First-principles data

clean TiN(100) versus amorphous Al2O3 with a surface OH density of 7.2 per nm², initial uptake of bis(ethylbenzene)molybdenum after the inhibitor butanal (100 Pa; a full layer wherever it stays), precursor gas at 10 Pa
functional: transition-state theory on rev-vdW-DF2//r2SCAN+rVV10 (no better than guessing on published processes)
remark: this method missed its lab check on sticking probabilities; first steps on ideal surfaces, not a film's selectivity; one patch of a glass that a learned potential made; the slab has a lower form; this approach missed its lab check on selectivity; uptake on Al2O3 is rough; uptake on TiN(100) is rough
log10 of the uptake rate on TiN(100) over that on Al2O3 (150 °C): -44.6